DFT results

Compound  Case  Functional  Remark  Result
AlN(0001) with 3/4 ML of F (1 ML = one per top-layer Al atom)  surface Al atom (bonded to 3 N, and to C of the adsorbate; 1.6 Å below the adsorbate-free surface's top heavy atom) beside reacted InMe3 (split into C2H6In (on Al and F) and CH3 (on Al)), coverage 1.00 per nm²  r2SCAN ΔSCF on r2SCAN+rVV10 geometries  its lab check passed, but had no case like this; the slab has an unscreened polarization field; the slab's own field lowers the top's lines by roughly 0.55 eV against the substrate's; its calibration, in a metal, may not carry over; other products may be lower  Al 2p3/2 binding energy (referenced to the vacuum level of the adsorbate-free surface, calibrated to one measured line) 79.14 eV
Si(110) with adsorbed H covering the rest of the surface  band of the Sn-H stretch of SnH3 bonded to Si (one mode per cell) at the reacting site after the step SnH4(g) → SnH3* + H* (at two bonded surface atoms (bare Si and bare Si)), 1.3 nm² cell  rev-vdW-DF2  the product may have lower forms  harmonic frequency 1855 cm-1